First-principles data

Be6P3N (P-1) by r2SCAN => atomic volume 11 Å³/atom
Mn2RuSn (Pmmn) by r2SCAN => atomic volume 16 Å³/atom